Computed values

We ran PET-OMAD-S (machine-learned potential) on CaPdCuGa$_{2}$ (space group No. 119) and found that its E$_{form}$ is -0.51 eV per atom.

When CuGaClBr3 (space group P1) is calculated with PET-OMAD-S (machine-learned potential), the average volume per atom is 28.0 Å^3/atom.